{"compound": "CH3CH2CH2CH2 adsorbed on Ru(0001)", "method": "rev-vdW-DF2", "shortest C–Ru bond length between adsorbate and surface [Å]": 2.18, "shortest H–Ru bond length between adsorbate and surface [Å]": 1.96, "longest intra-adsorbate C-H bond length [Å]": 1.16, "longest carbon-carbon bond length in the adsorbate [Å]": 1.53}